Task: estimate the DFT-r2SCAN result for Sc<sub>3</sub>Pt<sub>12</sub>Al intermetallic in P4/mmm, no. 123.
Answer: states at Fermi level with spin-orbit coupling 0.67 per eV per atom and cohesive energy with spin-orbit coupling 5.83 eV/atom

Q: What does DFT-r2SCAN give for SrMg<sub>2</sub>AuZn intermetallic in I4mm, no. 107?
A: The states at Fermi level with spin-orbit coupling is 0.56 per eV per atom.